| crystal | system | functional | remark | result |
|---|---|---|---|---|
| GaN (0001) face covered with adsorbed hydrogen | reaction InCH3(g) + H* → InH(CH3)* (insertion in a surface bond) at a surface Ga atom, 3/4 ML H, 1.05 nm² supercell | rev-vdW-DF2//r2SCAN+rVV10 | not checked against measurements; other bonds change too | reverse activation energy 1.38 eV |
| AsGaIn≡As• near Al2O3 on As-terminated In0.5Ga0.5As(001) | 1.3 Å into the In0.5Ga0.5As from interface 1, the upper As-terminated (001) face of In0.5Ga0.5As against Al2O3, total charge 0, reaction: As• + H2O → As-OH + H | DFT-HSE06 | one path at one site in one model; the released atom ends up bonded, not free; an end point may not be fully relaxed; may include a change elsewhere in the stack; more than one step, with one saddle converged; not checked against measurements | reverse activation energy 0.69 eV |
| oxygen vacancy near the Al2O3/GaN(0001) interface | 2.7 Å into the amorphous Al2O3 from interface 1, the Ga face, (0001), of GaN against Al2O3, total charge 0, reaction: the O vacancy + H2 → 2 H on its cations | RPBE | one path at one site in one model; not checked against measurements | reverse activation energy 1.85 eV |
| Nb(110) with 0.8 F per nm² on its terrace | etch step *NbOF2 + *F → NbOF3(g) (the Nb is an adatom, and takes F from the terrace), 1.23 nm² cell | RPBE//r2SCAN+rVV10 | not checked against measurements; the saddle may be that of another motion | reverse reaction barrier with the products still adsorbed -0.10 eV |
| Si(001)-(2×1):H with rebonded SB steps | reaction BH3(g) + H* → BH2* + H2(g) (exchange with a surface group; the two bonds swap partners) at a surface Si atom that is rebonded to a step, cell cross-section 4.73 nm² parallel to the surface | r2SCAN+rVV10 | not checked against measurements; a higher saddle may lie on the way; other bonds change too; the saddle covers only a later part of the step | reverse activation barrier measured from the adsorbed final state 0.65 eV |
| Si4O5N2/Si(001) interface | Si dangling bond (backed by three Si, a centre of the Pb family) near the interface, 0.9 Å into the Si from interface 1, total charge +1, reaction: Si-H → bare Si + H in a nearby bond | DFT-r2SCAN | one path at one site in one model; the products have a lower arrangement; the same calculation in HSE06 missed its lab check | reverse activation energy 0.42 eV |
| a Si dangling bond (backed by three Si) near the interface of HfO2 on Si(001) | 0.7 Å into the Si from interface 2, the lower (001) face of Si against HfO2, total charge 0, reaction: Si-H → bare Si + H in a nearby bond | DFT-r2SCAN | one path at one site in one model; the products have a lower arrangement; the same calculation in HSE06 missed its lab check | reverse activation energy 0.52 eV; EFS − EIS 1.30 eV |
| nitrogen vacancy near the SiO2/GaN(1-100) interface | 0.5 Å into the GaN from interface 1, total charge +1, reaction: the N vacancy + H2 → 2 H on its cations | DFT-HSE06 | one path at one site in one model; may include a change elsewhere in the stack; not checked against measurements | reverse activation energy 1.56 eV |
| oxygen vacancy (V_O) close to the interface between amorphous HfO2 and amorphous InGaZnO4 | 1.0 Å into the amorphous InGaZnO4 from interface 1, total charge +1, reaction: H in the O vacancy → the vacancy + H on a nearby anion | DFT-r2SCAN | one path at one site in one model; may include a change elsewhere in the stack; the products have a lower arrangement; not checked against measurements | reverse activation energy 0.83 eV; EFS − EIS -0.20 eV |
| 4H-SiC(0001), with one OH on each top Si atom | etch step (*C)3Si(OH) + H2O(g) + H2O(g) → (*C)2Si(OH)2 + *CH + H2O(g) (H2O breaking the Si-C back bond, with a second H2O as the proton's relay), 0.98 nm² cell | rev-vdW-DF2//r2SCAN+rVV10 | r2SCAN+rVV10 missed its lab check on barriers; a higher saddle may lie on the way; on the hexagonally stacked one of this polytype's two terraces; the saddle covers only a later part of the step; the saddle covers only part of the step | E(TS) − E(adsorbed products) 2.08 eV |
| bare W(110) | reaction WCl4* → WCl3* + Cl* (further dissociation; following WCl5 → WCl4* + Cl*; the grafted W is bonded to four W of the surface), 1.13 nm² cell | r2SCAN+rVV10 | not checked against measurements; other bonds change too | reverse activation energy 1.58 eV |
| hydroxylated anatase TiO2(001) carrying 4.7 singly coordinated OH per nm² | etch step *Ti + *OH + HF(g) + H2O(g) → *Ti-F + H2O(g) + H2O(g) (HF turning OH into H2O, with H2O as the proton's relay), simulation cell with a 1.28 nm² cross-section parallel to the surface | ωB97M-V//r2SCAN+rVV10 | not checked against measurements; other bonds change too | reverse reaction barrier with the products still adsorbed 0.52 eV; max_(i<j) (Ej − Ei) along the reaction path, including desorption 0.86 eV |
| SiO2/Si(001) (model 2) | Si dangling bond (backed by three Si, a centre of the Pb family) near the interface, 1.2 Å into the Si from interface 2, total charge 0, reaction: Si-H + H′2 → Si-H′ + HH′ | RPBE | one path at one site in one model; the same calculation in HSE06 missed its lab check | reverse activation energy 2.37 eV |
| amorphous SiO2 with 4.1 OH per nm² | reaction O-H* + O-Zr(NMe2)3* → (O)2Zr(NMe2)2* + HNMe2 (later ligand exchange; following O-H* + Zr(NMe2)4 → O-Zr(NMe2)3* + HNMe2; the grafted Zr is bonded to one O of the surface), 1.45 nm² cell | RPBE//r2SCAN+rVV10 | r2SCAN+rVV10 missed its lab check on barriers; may be largely strain; one patch of a glass that a learned potential made; other bonds change too | reverse activation barrier measured from the adsorbed final state 1.36 eV; ΔE‡_overall, largest rise from any state to a subsequent one, desorption step included 0.31 eV |
| amorphous-phase HfO2, θ(F) = 6.7 nm⁻² | etch step *HfF4 + HF(g) → *HfF4-F + H (on 1 O) (HF splitting its H-F bond), one Hf at the site coordinated before the step to O at 1.96, 2.03 and 2.03 Å and F at 2.16, 2.18, 2.25 and 2.43 Å, 1.19 nm² simulation cell | RPBE//r2SCAN+rVV10 | not checked against measurements; a barrierless path may exist; a higher saddle may lie on the way; one patch of a glass that a learned potential made; one site of one small amorphous model; other bonds change too; the product isn't quite the equation's; the saddle covers only a later part of the step; the saddle covers only part of the step; the surface is metastable, as it has a lower form | reverse activation energy 0.00 eV |
| threefold-coordinated Si atom bonded to two O and one Si near the interface of SiO2 on Si0.75Ge0.25(110) strained to the in-plane lattice constant of Si | 1.4 Å into the amorphous SiO2 from interface 1, total charge 0, reaction: Si• + H2O → Si-OH + H | DFT-r2SCAN | one path at one site in one model; the released atom ends up bonded, not free; an end point may not be fully relaxed; more than one step, with one saddle converged; not checked against measurements | reverse activation energy 1.07 eV |
| vacant O site near the interface of orthorhombic-phase HfO2(100) on amorphous SiO2 | 0.7 Å into the orthorhombic HfO2 from interface 1, total charge 0, reaction: among the atoms of the O vacancy + H2, a step that breaks O-Si and forms Hf-O and Hf-H | DFT-HSE06 | one path at one site in one model; a more direct path may be much lower; a doubtful saddle; no saddle lies above both ends; not checked against measurements | reverse activation energy 1.16 eV |
| ScF3(100) at its fivefold site | ligand transfer F* + BCl3 → Cl* + BFCl2, which hands Cl to a top Sc atom (originally bonded to 5 F), simulation cell with a 1.62 nm² cross-section parallel to the surface | RPBE//r2SCAN+rVV10 | r2SCAN+rVV10 missed its lab check on barriers; a higher saddle may lie on the way; a lower path may exist; the saddle covers only part of the step | reverse reaction barrier with the products still adsorbed 0.69 eV |
| Ga dangling bond back-bonded to three N atoms near the interface of SiO2 on the polar faces of Al0.25Ga0.75N | 0.6 Å into the Al0.25Ga0.75N from interface 1, the metal face, (0001), of Al0.25Ga0.75N against SiO2, total charge 0, reaction: among the atoms of Ga• + HF, a step that breaks O-H and forms O-H | HISS | one path at one site in one model; a more direct path may be much lower; not checked against measurements | reverse activation energy 0.93 eV |
| near-interface N dangling bond with two Si back bonds for Si3N4 on polar-oriented GaN | 1.8 Å into the amorphous Si3N4 from interface 2, the N face, (000-1), of GaN against Si3N4, total charge 0, reaction: among the atoms of N• + H2, a step that breaks N-H and N-H and forms N-H | HISS | one path at one site in one model; a more direct path may be much lower; an end point may not be fully relaxed; more than one step, with one saddle converged; the products have a lower arrangement; not checked against measurements | reverse activation energy 0.18 eV |
| regular gallium-oxygen bond near the interface of amorphous Al2O3 on amorphous In3GaZn2O8 | 0.4 Å into the amorphous Al2O3 from interface 1, total charge 0, reaction: Ga-O + HF → Ga-F + H-O | r2SCAN+rVV10 | one path at one site in one model; the end is hardly a minimum; not checked against measurements | reverse activation energy 0.02 eV; EFS − EIS 0.22 eV |
| an O vacancy near the interface of amorphous Al2O3 on amorphous InGaZn4O7 | 1.4 Å into the amorphous InGaZn4O7 from interface 2, total charge +1, reaction: H in the O vacancy → the vacancy + H on a nearby anion | DFT-HSE06 | one path at one site in one model; the products have a lower arrangement; not checked against measurements | reverse activation energy 0.88 eV; EFS − EIS 0.87 eV |
| hydroxylated alpha-Al2O3 (0001) surface with 15.3 bridging OH groups per square nanometre | reaction O-H* + W(NtBu)2(NMe2)2 → O-W(NtBu)2(NMe2)* + HNMe2 (first ligand exchange), cell cross-section 1.37 nm² parallel to the surface | RPBE//r2SCAN+rVV10 | r2SCAN+rVV10 missed its lab check on barriers; a lower path may exist; other bonds change too | reverse activation barrier measured from the adsorbed final state 0.44 eV |
| an O vacancy near the interface of amorphous HfO2 on amorphous In3GaZn2O8 | 6.3 Å into the amorphous In3GaZn2O8 from interface 2, total charge +1, reaction: H in the O vacancy → the vacancy + H on a nearby anion | DFT-r2SCAN | one path at one site in one model; the products have a lower arrangement; not checked against measurements | reverse activation energy 1.20 eV; EFS − EIS 0.11 eV |